First-principles data

Within r²SCAN + SOC, holes in the valence band of scandium(III) telluride in R$\bar{3}$ (remark: The undoped crystal's own electrons and holes change the coefficient by 10 μV/K or more up to 10¹⁸ per cm³ at 300 K, up to 10¹⁹ at 600 K and up to 10²⁰ at 900 K, and the second set's often at heavier doping and lower temperature too. Those values hang on the gap, and on giving electrons and holes the same relaxation time. r2SCAN usually makes a gap too narrow. HSE06 gives these bands a gap of 0.56 eV) is found to have a Seebeck coefficient at 600 K and a carrier concentration of 1e+18 cm⁻³ of 124 uV/K, a Seebeck coefficient at 600 K and a carrier concentration of 1e+19 cm⁻³ of 159 uV/K and a Seebeck coefficient at 600 K and a carrier concentration of 1e+20 cm⁻³ of 100 uV/K. FeOF in P42/m was studied in r²SCAN+U, where its √⟨u²⟩ per Cartesian component for Fe at 298 K equals 0.068 Å, its √⟨u²⟩ per Cartesian component for O at 298 K equals 0.079 Å and its √⟨u²⟩ per Cartesian component for F at 298 K equals 0.088 Å. Within DFT (r2SCAN), lanthanum dicyanamide in Cmcm is found to have a percent change in lattice parameter a per 1% change in volume of -0.11, a percent change in lattice parameter b per 1% change in volume of 0.51 and a percent change in lattice parameter c per 1% change in volume of 0.60. zircon-type CrEuO$_{4}$ (calculated at 600 K) was studied in DFT (r2SCAN), where its κ$_{L}$ along a in a single 100 nm grain equals 2.2 W/(m·K), its intragrain lattice thermal conductivity along b for a grain size of 100 nm equals 2.2 W/(m·K) and its grain-interior phonon thermal conductivity parallel to c at 100 nm grain size equals 2.7 W/(m·K). Within HSE06 + SOC, La$_{3}$N$_{5}$W in I4/mcm is found to have a Seebeck coefficient S of the undoped material at 900 K of 239 uV/K. Within r²SCAN + SOC, holes in the valence band of AgInSSe in I2$_{1}$2$_{1}$2$_{1}$ (remark: The undoped crystal's own electrons and holes change the coefficient by 10 μV/K or more up to 10¹⁸ per cm³ at 600 K and up to 10¹⁹ at 900 K, and the second set's often at heavier doping and lower temperature too. Those values, of which some even have their sign reversed, hang on the gap, and on giving electrons and holes the same relaxation time. r2SCAN usually makes a gap too narrow. HSE06 gives these bands a gap of 1.23 eV) is found to have a Seebeck coefficient at 600 K and a carrier concentration of 1e+18 cm⁻³ of 621 uV/K, a Seebeck coefficient at 600 K and a carrier concentration of 1e+19 cm⁻³ of 436 uV/K, a Seebeck coefficient at 600 K and a carrier concentration of 1e+20 cm⁻³ of 255 uV/K and a Seebeck coefficient at 600 K and a carrier concentration of 1e+21 cm⁻³ of 122 uV/K. LaMg$_{2}$N$_{4}$Ta in Pmn2$_{1}$ (calculated at 600 K) was studied in DFT (r2SCAN), where its median heat-carrier MFP equals 44 nm, its thermal-conductivity-weighted median phonon group velocity equals 2.7 km s⁻¹ and its median lifetime of the phonons responsible for heat conduction equals 13 ps. Within DFT (r2SCAN), BaGe6 in Cmcm is found to have a resistivity temperature coefficient α at room temperature of 0.35 % per K, an electrical resistivity at 77 K of 8.2 μΩ·cm, an electrical resistivity ρ at room temperature of a 8 nm wire oriented along the most favourable of the three axes of 19 μΩ·cm, a current-weighted carrier mean free path ℓ (300 K) of 4.8 nm, a Drude relaxation time at room temperature of 5.9 fs and an electron thermal conductivity k$_{e}$ at room temperature (WF law) of 18 W/(m·K).